{"compound": "Y4PdNi2Zn", "space_group": "No. 166", "method": "r2SCAN+rVV10", "DOS within ~0.2 eV of EF [states/eV per atom]": 0.683}
{"compound": "RuCu5", "space_group": "No. 123", "method": "r²SCAN", "DOS within ~0.2 eV of EF [states/eV per atom]": 0.590}
{"compound": "ordered In0.5Ga0.5Bi", "space_group": "No. 115", "method": "DFT-LDA", "DOS within ~0.2 eV of EF [states/eV per atom]": 0.101, "Hill shear modulus [GPa]": 19.02, "aggregate Young's modulus Y (VRH) [GPa]": 49.69, "second-order elastic constant C11 [GPa]": 70.31, "second-order elastic constant C12 [GPa]": 23.40, "second-order elastic constant C13 [GPa]": 33.99}
{"compound": "Ag2Pd2SbAs", "space_group": "No. 99", "method": "v2-sregTM", "DOS within ~0.2 eV of EF [states/eV per atom]": 0.391}
{"compound": "NbW2Ge2Si4", "space_group": "No. 42", "system": "-0.75% [010] uniaxial strain", "method": "GGA-PBEsol", "DOS within ~0.2 eV of EF [states/eV per atom]": 0.284, "strain energy Es [meV/atom]": 1.063, "uniaxial stress (tension positive) [GPa]": -3.277}
{"compound": "Fe2CoPt", "space_group": "No. 139", "method": "WC", "DOS within ~0.2 eV of EF [states/eV per atom]": 1.118, "mean carrier speed at the Fermi energy [10⁵ m/s]": 2.992, "spin polarisation in the vicinity of the Fermi level [%]": -26.86, "maximum atom-resolved spin moment [μ_B]": 2.598, "magneto-crystalline anisotropy energy per atom (positive values indicate an easy axis) [meV/atom]": 0.228, "MAE per unit volume (positive for easy-axis anisotropy) [MJ/m³]": 3.009}
{"compound": "Ce3Co2Zn2", "space_group": "No. 12", "method": "r²SCAN", "DOS within ~0.2 eV of EF [states/eV per atom]": 1.506}
{"compound": "NdCuSn3", "space_group": "No. 107", "method": "LDA+U", "remark": "not the ground state; doubtful: the cell isn't fully relaxed", "DOS within ~0.2 eV of EF [states/eV per atom]": 0.335, "spin polarisation in the vicinity of the Fermi level [%]": 19.48, "maximum atom-resolved spin moment [μ_B]": 3.852}